Computed values

* Cu6Al5 (C2/c, no. 15), biaxial ε_∥ = +3%, (001) plane: DFT (PBEsol) density of states N(E) averaged over approximately E_F ± 0.4 eV 0.334 states/eV per atom, ΔE vs. the undeformed cell 9.759 meV atom⁻¹, ⟨σ_∥⟩ (tension positive) 3.290 GPa
* TiMoN2 (P-6, no. 174), (0001) biaxial strain, ε_∥ = +4.5%, ε_⊥ = 0: DFT (PBEsol) density of states N(E) averaged over approximately E_F ± 0.4 eV 0.211 states/eV per atom, ΔE vs. the undeformed cell 83.98 meV atom⁻¹, ⟨σ_∥⟩ (tension positive) 26.85 GPa
* HfPd4Te5Se5 (P3m1, no. 156): DFT-LDA density of states N(E) averaged over approximately E_F ± 0.4 eV 0.430 states/eV per atom
* Zn3Ge3P4Br4 (Imm2): DFT (PBE) density of states N(E) averaged over approximately E_F ± 0.4 eV 0.293 states/eV per atom
* Pd2As (Cmc2_1, no. 36), biaxial ε_∥ = -0.75%, (001) plane: r2SCAN meta-GGA density of states N(E) averaged over approximately E_F ± 0.4 eV 0.352 states/eV per atom, ΔE vs. the undeformed cell 0.770 meV atom⁻¹, ⟨σ_∥⟩ (tension positive) -0.962 GPa
* ordered Hf0.5Zr0.5NbO4 (Amm2, no. 38): SCAN density of states N(E) averaged over approximately E_F ± 0.4 eV 0.565 states/eV per atom
* ZnCoTe2 (Pmmm, no. 47), constrained to the ZnMnTe2 lattice: DFT (PBEsol) (remark: doubtful) density of states N(E) averaged over approximately E_F ± 0.4 eV 1.086 states/eV per atom
* MgNb2Se6 (P4_2/mnm, no. 136): DFT (PBE) density of states N(E) averaged over approximately E_F ± 0.4 eV 0.370 states/eV per atom